Simulation summary

ScNb2Ga4 in I4/mmm, #139 by r²SCAN → product of resistivity and electron mean free path along the least favourable axis 20.5 ×10⁻¹⁶ Ω m²
Y2CuGe6 in Amm2, #38 by r²SCAN → product of resistivity and electron mean free path along the least favourable axis 36.6 ×10⁻¹⁶ Ω m²
V2Ru5Ir in Amm2 by r²SCAN → product of resistivity and electron mean free path along the least favourable axis 10.3 ×10⁻¹⁶ Ω m², charge-current spin polarization Pj 20 %
NbRh6In5 in Cmmm, #65 by r²SCAN → product of resistivity and electron mean free path along the least favourable axis 46.9 ×10⁻¹⁶ Ω m²